DFT results

formula & system & functional & remark & log10 of the zero-point-corrected reverse rate per second (at 125 °C) & log10 of the zero-point-corrected reverse rate per second (at 400 °C) \\
\hline
an N vacancy near the interface of Si3N4 on the polar faces of Al0.25Ga0.75N & 3.9 Å into the Al0.25Ga0.75N from interface 1, the metal face, (0001), of Al0.25Ga0.75N against Si3N4, total charge +1, reaction: the N vacancy + H2 → 2 H on its cations & r2SCAN + transition-state theory with a kT/h prefactor & one path at one site in one model; not checked against measurements & -16.6 & -4.3 \\
regular O atom near the interface of Al2O3 on cation-terminated In0.5Ga0.5As(001) & 0.6 Å into the amorphous Al2O3 from interface 1, the upper cation-terminated (001) face of In0.5Ga0.5As against Al2O3, total charge +1, reaction: H in a bond of the channel → H on the interface's O & r2SCAN + transition-state theory with a kT/h prefactor & one path at one site in one model; the bonds that change differ from those named; not checked against measurements & 3.3 & 7.4 \\
Si dangling bond with one back bond each to Ge, O and Si near the SiO2/Si0.5Ge0.5(001) interface (Si0.5Ge0.5 strained to Si) & 0.7 Å into the Si0.5Ge0.5 from interface 2, total charge 0, reaction: Si• + H2O → Si-OH + H & r2SCAN+rVV10 + transition-state theory with a kT/h prefactor & one path at one site in one model; the released atom ends up bonded, not free; the bonds that change differ from those named; only one step of a longer route, starting from an intermediate; not checked against measurements & 3.5 & 7.5 \\